Relaxed structures from a DFT study of interstitial Cl near the interface of HfO2/SiO2 on Si(001) (model 2)

They can include metastable forms and reference structures, such as a clean host or a free molecule. Learned potentials proposed many of the starting structures, and made any amorphous part.

A periodic cell (ClH4Hf33O130Si122, charge -1), relaxed in HSE06:
290
Lattice="10.8885 0 0 0 10.8885 0 -0.2638 -0.329 39.0348" pbc="T T T"
O 7.978 8.069 0.239
O 2.663 2.702 0.362
O 2.753 8.212 0.413
Si 7.392 1.718 0.633
Si 9.039 9.269 0.578
Si 1.594 1.521 0.712
Si 8.997 3.533 0.747
Si 6.845 6.977 0.686
Si 3.755 3.824 0.808
Si 1.656 7.063 0.783
Si 3.882 9.322 0.828
Si 10.767 8.165 1.846
Si 5.482 2.62 1.852
Si 8.04 5.335 1.922
Si 10.796 2.616 1.967
Si 2.65 5.406 2.135
Si 5.402 8.126 2.126
Si 2.685 10.865 2.083
Si 8.11 10.856 2.055
Si 9.462 6.729 3.245
Si 4.12 1.321 3.341
Si 6.711 4.007 3.333
Si 1.24 9.472 3.323
Si 9.541 1.24 3.404
Si 1.224 4.021 3.372
Si 6.731 9.529 3.431
Si 4.057 6.724 3.453
Si 8.114 2.641 4.671
Si 2.684 2.67 4.668
Si 10.774 5.394 4.702
Si 2.623 8.106 4.693
Si 8.127 8.093 4.67
Si 5.366 -0.041 4.782
Si 5.394 5.335 4.762
Si 10.853 10.788 4.775
Si 1.349 1.289 6.056
Si 6.763 1.309 6.081
Si 4.009 4.001 6.098
Si 9.442 4.009 6.06
Si 1.281 6.731 6.053
Si 6.767 6.729 6.055
Si 9.467 9.425 6.09
Si 3.983 9.452 6.077
Si -0.046 2.642 7.388
Si 5.398 2.65 7.442
Si 2.64 5.379 7.424
Si 8.097 5.366 7.428
Si 5.368 8.072 7.4
Si 10.827 8.066 7.439
Si 2.652 10.81 7.448
Si 8.097 10.805 7.425
Si 4.04 1.269 8.775
Si 9.476 1.284 8.758
Si 1.291 4.001 8.772
Si 6.75 4.02 8.809
Si 4.009 6.728 8.792
Si 9.46 6.708 8.789
Si 1.289 9.432 8.796
Si 6.732 9.421 8.765
Si 2.68 2.642 10.101
Si 8.156 2.666 10.14
Si 10.801 5.336 10.136
Si 8.089 8.061 10.137
Si 5.379 10.776 10.117
Si 10.772 10.764 10.121
Si 5.367 5.366 10.156
Si 2.656 8.087 10.171
Si 6.783 1.25 11.406
Si 1.285 1.253 11.374
Si 4.033 3.975 11.504
Si 1.25 6.698 11.481
Si 6.742 6.711 11.521
Si 4.038 9.448 11.53
Si 9.416 9.412 11.529
Si 9.492 4.014 11.58
Si 2.601 -0.046 12.777
Si 0.037 2.578 12.816
Si 5.461 2.57 12.778
Si 2.617 5.339 12.81
Si 8.049 -0.075 12.856
Si 8.062 5.361 12.943
Si 10.758 8.015 12.877
Si 5.428 8.098 12.896
Si 3.99 1.315 14.1
Si 9.508 1.252 14.132
Si 4.008 6.688 14.128
Si 1.28 9.428 14.112
Si 1.39 3.898 14.234
Si 6.745 3.877 14.262
Si 6.684 9.541 14.332
Si 9.363 6.752 14.368
Si 4.97 4.953 15.336
Si 3.408 3.168 15.448
Si 10.558 4.982 15.376
Si 2.808 8.233 15.407
Si 4.895 10.599 15.545
Si 10.664 10.602 15.45
Si 8.396 2.721 15.569
Si 8.3 8.516 15.704
O 9.435 3.929 15.918
O 3.888 9.358 15.901
O 9.549 9.525 16.002
H 0.418 0.347 16.632
H 5.276 5.304 16.75
O 0.524 5.386 16.67
O 2.07 7.563 16.686
O 5.083 0.466 16.976
O 8.071 1.935 16.954
O 3.819 2.757 17.009
O 7.583 8.354 17.174
Si 1.211 6.508 17.552
Si 4.669 1.724 17.929
O -0.005 7.298 18.243
Si 7.632 1.474 18.456
O 2.183 5.64 18.512
O 7.588 10.725 18.493
O 6.111 2.091 18.611
Si 7.591 9.112 18.625
O 3.933 7.409 19.071
O 3.614 1.51 19.159
O 4.129 9.972 19.303
O 8.901 8.601 19.424
O 6.312 8.555 19.476
O 8.672 2.026 19.56
Si 3.126 6.152 19.711
Si 10.327 7.851 19.652
Si 4.732 8.576 19.841
Si 3.635 0.308 20.217
O 4.243 5.125 20.212
O 0.584 8.72 20.307
O 10.499 3.773 20.587
O 9.931 6.54 20.586
Si 9.672 2.38 20.837
O 2.228 -0.113 20.933
O 6.814 5.608 20.925
O 2.079 6.523 20.911
O 10.729 1.112 21.011
O 4.642 0.603 21.433
Si 5.349 5.101 21.409
O 4.207 8.486 21.381
Hf 1.98 8.471 21.735
O 7.036 10.36 21.675
Hf 8.271 6.6 21.788
Si 1.021 0.513 21.935
O 5.324 3.589 21.934
Hf 0.293 5.192 21.872
O 8.787 2.438 22.196
O 9.168 8.549 22.249
Si 5.747 0.108 22.459
O 4.949 6.005 22.706
O 6.874 7.917 22.676
Si 7.785 9.291 22.655
O 0.702 9.977 22.698
O 1.655 1.55 22.942
O 9.271 5.387 22.897
O 0.615 7.287 22.939
O 0.036 3.644 23.083
O 2.071 4.939 23.148
O 6.196 1.364 23.387
O 2.925 8.178 23.541
Hf 4.937 7.742 23.67
O 5.43 9.928 23.659
Hf 5.401 3.216 23.831
Hf 9.155 3.315 23.952
O 8.209 10.057 24.011
Hf 10.44 8.824 24.095
Hf 1.647 3.133 24.191
O 7.211 3.932 24.258
O 3.641 2.524 24.439
Hf 1.982 6.512 24.457
O 8.974 7.715 25.016
Hf 6.781 0.301 25.188
O 3.824 6.544 25.197
O 8.296 1.816 25.295
O -0.09 2.389 25.268
O 6.181 7.418 25.32
O 0.712 5.128 25.386
O 0.649 7.72 25.509
O 0.143 10.245 25.478
O 5.209 4.274 25.839
O 5.805 1.908 25.942
O 9.111 4.471 25.906
Hf 10.037 6.303 26.131
O 2.119 3.266 26.213
Hf 9.834 0.797 26.324
Hf 7.171 3.592 26.363
O 5.777 9.951 26.404
Hf 3.822 2.264 26.546
Hf 7.503 8.451 26.484
O 8.251 10.388 26.515
Hf 5.136 6.167 26.732
O 2.882 0.481 26.797
Hf 0.32 3.657 27.089
Hf 1.492 9.796 27.238
O 3.151 8.549 27.344
O 6.853 5.209 27.506
O 8.927 7.42 27.494
O 9.771 2.34 27.704
O -0.014 0.039 27.946
O -0.087 5.53 27.888
O 6.151 7.783 27.894
Hf 4.614 9.832 28.097
O 7.216 2.756 28.238
O 3.8 5.948 28.218
O 3.713 3.225 28.361
O 0.786 8.141 28.509
O 4.671 0.931 28.61
O 1.184 2.495 28.578
O 2.417 10.36 29.109
Hf 2.677 7.455 29.165
O 6.354 10.032 29.245
Hf 9.944 7.187 29.275
Hf 2.801 1.587 29.395
O 8.53 0.71 29.539
Hf 6.553 1.229 29.466
Hf 10.427 1.356 29.493
Hf 7.171 4.439 29.494
O 8.83 5.482 29.729
O 4.359 8.434 29.692
Hf 4.049 4.541 29.937
O 5.845 5.865 29.95
Hf 6.3 7.943 30
O 8.427 8.345 30.058
O 5.641 3.052 30.216
O 2.588 5.789 30.436
O 1.253 1.154 30.706
O 10.375 10.353 30.716
O 10.383 2.939 30.935
O 2.931 3.02 30.883
O 10.667 6.53 31.017
O 1.952 8.13 31.013
Hf 8.395 10.261 31.168
Hf 1.454 10.023 31.267
O 6.973 1.061 31.417
O 7.796 3.824 31.364
Hf 9.639 4.78 31.555
O 3.28 -0.076 31.72
O 6.695 9.182 31.664
Hf 1.252 2.748 32.041
O 4.914 4.603 32.097
Hf 1.55 6.498 32.222
Hf 6.15 2.8 32.307
O 0.708 4.62 32.406
O 5.508 7.274 32.368
O 4.85 1.494 33.007
Si 4.79 5.928 33.036
Si 4.041 0.131 33.138
Si 6.057 8.674 33.058
O 3.257 6.297 33.241
O 1.036 9.872 33.184
O 8.721 10.309 33.162
O 8.981 5.337 33.334
O 0.732 1.519 33.497
O 4.924 9.695 33.534
O 0.53 7.225 33.715
Si 1.345 0.184 34.199
O 6.497 3.303 34.185
O 7.197 8.496 34.193
O 2.958 0.272 34.349
Cl 2.634 3.364 34.337
O 5.686 5.78 34.369
Si 8.44 9.526 34.541
Si 9.262 5.084 34.887
O 10.344 3.835 34.974
Si -0.076 7.559 35.143
O 9.777 8.801 35.097
Si 6.386 4.552 35.167
Si 0.939 3.665 35.561
O 0.74 0.026 35.702
O 7.89 4.819 35.703
O 9.912 6.323 35.675
O 7.92 10.42 35.823
O 1.465 5.025 36.15
O 1.179 7.652 36.218
O 5.418 4.446 36.469
O 0.934 2.474 36.628
Si 0.326 1 36.905
Si 1.838 6.357 36.943
O 9.609 1.097 37.068
O 3.471 6.358 37.06
Si 8.404 0.033 37.274
Si 4.652 5.342 37.558
O 7.2 0.765 38.121
O 9.017 9.707 38.193
O 0.912 0.499 38.334
H 9.116 3.584 38.397
O 1.079 6.107 38.362
O 5.755 6.187 38.401
O 3.963 4.245 38.506
H 4.232 9.561 38.635

A periodic cell (ClH4Hf33O130Si122, charge -1), relaxed in HSE06:
290
Lattice="10.8885 0 0 0 10.8885 0 -0.2638 -0.329 39.0348" pbc="T T T"
O 7.917 7.902 0.238
O 2.689 8.039 0.318
O 2.655 2.506 0.395
Si 7.341 1.566 0.649
Si 1.605 6.861 0.634
Si 8.981 9.1 0.57
Si 8.95 3.379 0.74
Si 6.788 6.807 0.687
Si 1.56 1.363 0.774
Si 3.743 3.65 0.785
Si 3.81 9.147 0.767
Si 10.739 7.979 1.771
Si 5.45 2.468 1.867
Si 7.996 5.179 1.921
Si 10.752 2.484 1.976
Si 2.611 5.261 2.058
Si 5.34 7.983 2.094
Si 2.655 10.681 2.085
Si 8.075 10.701 2.053
Si 9.429 6.585 3.215
Si 4.082 1.162 3.334
Si 1.196 3.899 3.344
Si 6.672 3.863 3.337
Si 1.19 9.293 3.288
Si 9.499 1.098 3.399
Si 3.997 6.578 3.411
Si 6.676 9.385 3.409
Si 2.648 2.536 4.642
Si 8.09 7.958 4.638
Si 8.08 2.505 4.669
Si 5.345 5.207 4.736
Si 10.747 5.268 4.682
Si 2.581 7.96 4.671
Si 10.821 10.637 4.745
Si 5.335 10.709 4.777
Si 1.311 1.155 6.026
Si 9.413 3.884 6.041
Si 1.243 6.605 6.043
Si 6.726 6.602 6.026
Si 6.727 1.181 6.074
Si 3.969 3.873 6.077
Si 3.941 9.318 6.056
Si 9.426 9.296 6.066
Si 5.366 2.535 7.425
Si 10.815 2.519 7.365
Si 8.066 5.25 7.402
Si 2.61 5.257 7.407
Si 5.337 7.952 7.379
Si 10.793 7.952 7.421
Si 2.621 10.692 7.425
Si 8.07 10.685 7.41
Si 9.446 1.174 8.741
Si 6.699 9.308 8.744
Si 4.005 1.159 8.753
Si 1.259 3.886 8.751
Si 6.719 3.912 8.789
Si 3.978 6.614 8.774
Si 9.425 6.598 8.766
Si 1.254 9.327 8.779
Si 2.654 2.54 10.083
Si 8.131 2.567 10.121
Si 10.773 5.233 10.111
Si 5.345 5.267 10.14
Si 2.628 7.986 10.149
Si 8.065 7.961 10.116
Si 5.354 10.675 10.093
Si 10.749 10.669 10.11
Si 1.256 1.169 11.364
Si 6.755 1.154 11.383
Si 4.006 3.879 11.485
Si 1.218 6.603 11.457
Si 6.72 6.62 11.503
Si 9.388 9.319 11.51
Si 4.011 9.356 11.505
Si 9.465 3.924 11.562
Si 0.017 2.507 12.808
Si 5.441 2.481 12.757
Si 2.597 5.257 12.786
Si 8.028 10.731 12.837
Si 2.582 10.759 12.754
Si 8.046 5.281 12.927
Si 10.734 7.929 12.857
Si 5.412 8.021 12.87
Si 3.964 1.239 14.081
Si 9.485 1.177 14.113
Si 3.992 6.615 14.093
Si 1.257 9.349 14.084
Si 1.366 3.841 14.23
Si 6.724 3.799 14.234
Si 6.656 9.473 14.315
Si 9.339 6.683 14.361
Si 4.951 4.881 15.303
Si 3.384 3.103 15.413
Si 10.544 4.931 15.387
Si 2.796 8.163 15.368
Si 10.649 10.53 15.425
Si 8.379 2.66 15.542
Si 4.868 10.536 15.539
Si 8.273 8.461 15.692
O 9.421 3.863 15.89
O 3.865 9.289 15.886
O 9.532 9.458 15.983
H 0.412 0.274 16.603
O 2.06 7.473 16.636
H 5.253 5.23 16.719
O 0.457 5.338 16.719
O 8.059 1.9 16.939
O 5.046 0.402 16.976
O 3.792 2.701 16.974
O 7.553 8.342 17.168
Si 1.185 6.479 17.546
Si 4.648 1.685 17.905
O 0.01 7.34 18.227
Si 7.617 1.475 18.447
O 2.154 5.652 18.545
O 7.574 10.728 18.492
O 6.088 2.075 18.575
Si 7.576 9.117 18.608
O 3.595 1.512 19.146
O 3.883 7.474 19.07
O 8.901 8.631 19.395
O 4.162 9.998 19.396
O 8.65 2.057 19.547
O 6.315 8.558 19.482
Si 10.339 7.915 19.622
Si 3.077 6.229 19.729
Si 4.744 8.578 19.878
Si 3.629 0.354 20.249
O 4.196 5.228 20.274
O 0.574 8.801 20.29
O 10.463 3.853 20.561
O 9.944 6.626 20.582
Si 9.652 2.45 20.816
O 6.796 5.836 20.806
O 2.214 -0.08 20.946
O 2.015 6.606 20.915
O 10.736 1.202 20.995
Si 5.424 5.166 21.327
O 4.247 8.411 21.422
O 4.582 0.701 21.487
O 5.56 3.616 21.702
O 6.981 10.482 21.698
Hf 0.258 5.279 21.849
Hf 8.27 6.73 21.76
Hf 1.936 8.549 21.756
Si 1.011 0.59 21.928
O 8.779 2.505 22.181
O 9.113 8.663 22.224
Si 5.707 0.243 22.511
O 6.843 8 22.68
Si 7.726 9.4 22.665
O 0.666 10.065 22.693
O 5.09 5.821 22.822
O 1.673 1.618 22.928
O 9.245 5.479 22.851
O 0.027 3.722 23.044
O 0.578 7.422 22.992
O 2.031 5.085 23.146
O 6.116 1.517 23.431
O 2.935 8.245 23.536
Hf 5.434 3.531 23.645
Hf 4.937 7.76 23.669
O 5.426 10.019 23.684
Hf 9.153 3.377 23.939
O 8.206 10.15 24.01
Hf 1.646 3.238 24.126
Hf 10.359 8.94 24.085
O 3.692 2.812 24.29
O 7.234 4.029 24.258
Hf 1.956 6.629 24.498
O 8.947 7.812 25.023
Hf 6.741 0.423 25.211
O -0.095 2.474 25.223
O 3.827 6.607 25.186
O 8.303 1.907 25.263
O 6.157 7.555 25.327
O 0.641 5.296 25.36
O 0.097 10.325 25.449
O 0.65 7.893 25.623
O 5.231 4.392 25.823
O 9.113 4.544 25.906
O 5.861 1.997 26.072
O 2.085 3.424 26.127
Hf 9.969 6.409 26.153
Hf 9.829 0.9 26.322
Hf 3.933 2.712 26.407
Hf 7.191 3.657 26.387
O 5.753 10.081 26.442
Hf 7.453 8.601 26.548
O 8.243 10.514 26.513
Hf 5.171 6.299 26.781
Hf 0.257 3.771 27.029
O 3.331 0.929 27.165
Hf 1.231 9.533 27.21
O 3.093 8.768 27.292
O 6.859 5.276 27.503
O 8.93 7.577 27.531
O 9.751 2.412 27.687
O 0.076 0.136 27.901
O -0.153 5.614 27.874
O 6.175 7.823 27.892
Hf 4.533 10.088 28.147
O 3.782 6.163 28.216
O 7.249 2.842 28.278
O 3.91 3.421 28.283
O 1.143 2.715 28.488
O 0.722 8.115 28.507
Hf 2.858 1.776 29.132
O 6.471 10.083 29.096
Hf 2.702 7.68 29.245
O 2.359 10.27 29.166
O 4.664 0.858 29.334
Hf 9.897 7.154 29.339
O 8.644 0.717 29.52
Hf 6.649 1.293 29.511
Hf 10.507 1.458 29.49
Hf 7.164 4.504 29.557
O 8.892 5.436 29.748
O 4.398 8.615 29.689
Hf 4.099 4.733 29.947
O 5.921 6.036 29.876
Hf 6.341 8.125 30.008
O 8.483 8.403 30.166
O 5.669 3.147 30.259
O 1.483 1.306 30.544
O 2.656 6.011 30.453
O 2.89 3.254 30.678
O 10.506 10.524 30.809
O 10.481 2.886 31.045
O -0.202 6.481 31.041
O 1.821 8.279 31.05
Hf 1.647 10.261 31.218
Hf 8.518 10.376 31.235
O 7.17 1.203 31.404
O 7.808 3.87 31.408
Hf 9.69 4.711 31.596
O 6.706 9.398 31.71
O 5.013 4.839 31.939
Hf 1.492 2.773 32.083
O 3.405 10.527 32.067
Hf 1.549 6.564 32.217
Hf 6.082 2.81 32.342
O 5.644 7.37 32.307
O 0.82 4.62 32.468
O 1.13 0.695 32.939
Si 4.812 6.076 32.956
O 5.311 1.137 33.129
Si 6.199 8.709 33.094
O 3.293 6.493 33.159
O 8.869 10.392 33.224
Si 4.248 -0.005 33.394
O 9.067 5.322 33.358
Cl 3.522 3.203 33.519
O 0.6 7.577 33.627
O 5.043 9.519 33.856
O 6.61 3.468 34.117
O 7.446 8.432 34.095
O 5.57 5.88 34.361
Si 1.62 0.884 34.469
O 1.164 2.503 34.511
O 3.144 0.367 34.58
Si 8.564 9.548 34.56
Si 9.168 5.198 34.944
Si 6.336 4.677 35.115
Si 0.026 7.651 35.108
O 9.929 8.937 35.203
O 9.982 3.842 35.336
O 9.988 6.42 35.576
O 0.819 0.272 35.74
Si 0.613 3.497 35.696
O 7.749 5.186 35.704
O 7.872 10.342 35.822
O 1.513 4.814 35.865
O 1.3 7.506 36.146
O 5.399 4.334 36.391
Si 1.835 6.113 36.787
O 0.663 2.568 37.023
O 3.445 6.127 37.016
Si 0.237 1.003 37.063
O 9.524 0.953 37.147
Si 8.319 -0.11 37.3
Si 4.626 5.141 37.532
O 7.106 0.605 38.142
O 1.056 5.869 38.21
O 8.925 9.539 38.183
O 0.838 0.337 38.407
H 9.057 3.439 38.392
O 3.967 3.994 38.447
O 5.692 5.991 38.417
H 4.165 9.412 38.591
